Simulation summary

Task: estimate the WC result for Al3GaAs2Sb2 (space group C2) (remark: doubtful: it includes the strain energy of another functional's geometry).
Answer: alloy formation enthalpy from the I-42d parent compounds Al2AsSb and Ga2AsSb 2.463 meV/atom